compound  system  theory  remark  lower-bound estimate of the decadic logarithm of the uptake-rate ratio of TiN(100) to Al2O3 at 150 °C  lower-bound estimate of the decadic logarithm of the uptake-rate ratio of TiN(100) to Al2O3 at 250 °C  lower-bound estimate of the decadic logarithm of the uptake-rate ratio of TiN(100) to Al2O3 at 350 °C  upper limit of the common logarithm of the ratio of the uptake rate on the (100) surface of TiN to that on Al2O3 at 150 °C  upper limit of the common logarithm of the ratio of the uptake rate on the (100) surface of TiN to that on Al2O3 at 250 °C  upper limit of the common logarithm of the ratio of the uptake rate on the (100) surface of TiN to that on Al2O3 at 350 °C
adsorbate-free TiN(100) paired with non-crystalline Al2O3 bearing 7.2 OH per square nanometre  initial uptake of bis(ethylbenzene)molybdenum with no inhibitor, at 10 Pa precursor  transition-state theory on r2SCAN+rVV10 (no better than guessing on published processes)  this method missed its lab check on sticking probabilities; first steps on ideal surfaces, not a film's selectivity; one patch of a glass that a learned potential made; the limits are for a further step that takes 1 s or no time; the slab has a lower form; this approach missed its lab check on selectivity; uptake on Al2O3 may be too low; uptake on TiN(100) may be too high  5.8  4.5  3.9  9.9  7.3  8.5